Computed values

formula, symmetry, theory, energy difference ΔE with respect to the Imma ordered configuration [meV atom⁻¹]
Pb2SeTe, Fd-3m, GFN1-xTB (tight binding), -28.08